{"formula": "SnTa3C", "sg": "#63", "case": "(010)-oriented surface", "xc": "r²SCAN", "surface energy [J/m2]": 1.74}
{"formula": "Mo4W5", "sg": "#139", "case": "(332)-oriented surface", "xc": "r²SCAN", "surface energy [J/m2]": 3.44}
{"formula": "ordered Mg0.75Hg0.25S", "sg": "#121", "case": "(110)-oriented surface", "xc": "r²SCAN+rVV10", "surface energy [J/m2]": 0.67}
{"formula": "Zn8TiSi7Sb16", "sg": "#82", "case": "(121)-oriented surface", "xc": "r²SCAN", "remark": "may be polar", "surface energy [J/m2]": 0.71}